Simulation summary

formula  space group  case  functional  remark  result
ordered In0.5GaAl0.5O3  R3  neutral antisite indium on the aluminum sublattice (InAl), supercell size: 40 atoms, reference: pure elements  DFT-r2SCAN  -  energy of formation 4.33 eV
ordered Sr0.25Ca0.75  Pm-3m  -  DFT-PBE  -  volume per atom 45.2 Å³ per atom
orthorhombic NiGe  Pnma  (100) surface, 10.6 Å film  DFT (LDA)  -  E_vac − EF 4.62 eV
ordered HfMo0.5W0.5O5  Pm  -  PBE+U  doubtful: it includes the strain energy of another functional's geometry  mixing enthalpy with respect to Pmc21 HfWO5 and Pmc21 HfMoO5 0.174 meV atom⁻¹
ZrTi4N5  R-3m  -  LDA (VWN)  -  average DOS within approximately ±0.4 eV of the Fermi level 0.394 states/eV per atom
SnTe4Zr  P2/m  nanosheet, 2-layer-thick film  rev-vdW-DF2  -  E_vac − EF 5.44 eV
half-Heusler PdSbSc  F-43m  -  MACE-MPA-0 (machine-learned potential)  -  B0 96 GPa
ordered GaSe0.625S0.375  -  neutral vacancy on the gallium sublattice (VGa) (site 1 of 8) in a sheet, 32-atom simulation cell  PBEsol+D3(BJ)  doubtful  cell spin magnetic moment 0.318 μB; largest atomic spin magnetic moment 0.109 μB
BiInSnTe4  R3m  -  DFT (LDA)  -  volume per atom 31.2 Å³ per atom
orthorhombic Br3CsPb (010)  -  thickness t = 4.5 Å  HSE06@PBE  -  calculated lowest direct bandgap 4.710 eV
B2 AlCo (110)  -  thickness t = 8.1 Å  DFT-r2SCAN  -  average DOS within approximately ±0.2 eV of the Fermi level 0.632 states/eV per atom
AlFe2W  Fm-3m  -  DFT-r2SCAN  not the ground state  magnetic moment 0.24 μB per atom
WMoS4  -  neutral S-on-Mo antisite in a sheet, 36-atom cell  DFT-PBE  -  geometric thickness (center to center of the outermost atoms) 3.159 Å; average outward relaxation of the first-neighbor shell around the defect 0.067 Å; maximum change in position of a host atom 0.106 Å
MoN3W2  P-6m2  neutral carbon interstitial (C_i), supercell size: 24 atoms, reference: pure elements  DFT-PBEsol  doubtful: it includes the strain energy of another functional's geometry  energy of formation 4.09 eV
ordered Cd0.75Zn0.25S0.5Se0.5 (11-20)  R3m  thickness t = 8.2 Å  DFT-PBEsol  -  calculated band-gap energy 1.63 eV
CoPtSi2  Pmc21  gold substitutional on platinum (AuPt), doped with 12.5% gold  DFT-r2SCAN  -  average DOS within approximately ±0.4 eV of the Fermi level 0.225 states/eV per atom